rev-vdW-DF2 gives SiH₂Cl/Mo₃Si(110) (Si termination, CO precoverage 3.0 nm⁻²) (A = 1.35 nm²) a shortest bond from adsorbate Si to surface Mo of 2.51 Å, a shortest bond from adsorbate Si to surface Si of 2.73 Å, a shortest bond from adsorbate H to surface Mo of 1.85 Å, a longest Si-H bond length within the adsorbate of 1.69 Å and a Si-Cl bond length within the adsorbate of 2.13 Å.